DFT results

At the rev-vdW-DF2 level, SbPS [P4/nmm] shows a near-Fermi-level density of states (DOS, window half-width ≈ 0.2 eV) of 0.267 states/eV per atom.